Calculated properties

At the LDA level, a neutral vacancy on the vanadium sublattice in V2Al3 intermetallic [#12] (30-atom cell, V-rich) (remark: doubtful: it includes the strain energy of another functional's geometry) shows a formation energy of 2.10 eV.

According to PBEsol, a neutral vacancy on the Sb sublattice in copper tin antimonide (CuSnSb2) [#122] (32-atom cell, from the pure elements) has a formation energy of 1.79 eV.